1. amorphous In-Zn-O with In:Zn = 1:5, O atom (neighbours Zn at 1.88 Å (which has 4 O), Zn at 1.93 Å (4 O), In at 2.07 Å (5 O); 3.32 Å from the defect) at an O vacancy (charge 0; the missing O was bonded to 3 In; nearest metals In at 1.8 Å, In at 1.9 Å, In at 2.3 Å, Zn at 3.1 Å and Zn at 3.2 Å), spectral broadening 1 eV, measured ZnO peak used as the energy calibration standard: r2SCAN with half a core hole (remark: such values missed their lab check; a learned potential made the glass) O K-edge absorption onset at a cross section of 0.25 Mb 530.08 eV, center of gravity of the O K-edge absorption from 528 to 548 eV 538.72 eV, O K-edge XAS peak position (1st of 5 peaks) 530.7 eV, energy position of oxygen K-edge XANES peak 2 of 5 533.7 eV, O K-edge XANES peak position (peak 3 of 5) 536.5 eV, location of the 4th of 5 maxima in the O K-edge absorption cross-section 541.3 eV
2. amorphous In-Ga-O with In:Ga = 1:5, O atom (neighbours Ga at 1.88 Å (which has 5 O), Ga at 1.89 Å (5 O), Ga at 1.98 Å (4 O); 2.93 Å from the defect) at an O vacancy (charge 0; the missing O was bonded to 3 Ga; nearest metals Ga at 1.4 Å, Ga at 1.7 Å, Ga at 2.8 Å, Ga at 3.1 Å and Ga at 3.3 Å), spectral broadening 1 eV, measured ZnO peak used as the energy calibration standard: r2SCAN with half a core hole (remark: such values missed their lab check; a learned potential made the glass; includes a lasting rearrangement of the glass) O K-edge absorption onset at a cross section of 0.25 Mb 531.37 eV, center of gravity of the O K-edge absorption from 528 to 548 eV 539.58 eV, O K-edge XAS peak position (1st of 4 peaks) 534.7 eV, energy position of oxygen K-edge XANES peak 2 of 4 536.4 eV, O K-edge XANES peak position (peak 3 of 4) 539.6 eV, location of the 4th of 4 maxima in the O K-edge absorption cross-section 542.2 eV
3. a-InGaZnO4 cooled at a rate of 3 × 10¹² K/s, O atom (neighbours Ga at 1.87 Å (which has 4 O), Ga at 1.95 Å (6 O), In at 2.07 Å (5 O)), quenched structure 5, no defects, broadening of 1 eV, energy axis shifted so the ZnO peak matches experiment: LAK with a full core hole on r2SCAN geometries (remark: such values missed their lab check; a learned potential made the glass) O K-edge absorption onset at a cross section of 0.25 Mb 532.15 eV, center of gravity of the O K-edge absorption from 528 to 548 eV 538.66 eV, O K-edge XAS peak position (1st of 4 peaks) 535.1 eV, energy position of oxygen K-edge XANES peak 2 of 4 537.2 eV, O K-edge XANES peak position (peak 3 of 4) 540.4 eV, location of the 4th of 4 maxima in the O K-edge absorption cross-section 547.0 eV
4. a-In–Ga–Zn–O with cation ratio In:Ga:Zn = 3:2:1, O atom (neighbours Ga at 1.83 Å (which has 5 O), In at 2.07 Å (5 O), In at 2.13 Å (6 O)), quenched structure 7, no defects, broadening of 1 eV, energy axis shifted so the ZnO peak matches experiment: r2SCAN with half a core hole (remark: such values missed their lab check; a learned potential made the glass) O K-edge absorption onset at a cross section of 0.25 Mb 531.51 eV, center of gravity of the O K-edge absorption from 528 to 548 eV 538.85 eV, O K-edge XAS peak position (1st of 4 peaks) 533.2 eV, energy position of oxygen K-edge XANES peak 2 of 4 534.9 eV, O K-edge XANES peak position (peak 3 of 4) 537.5 eV, location of the 4th of 4 maxima in the O K-edge absorption cross-section 544.3 eV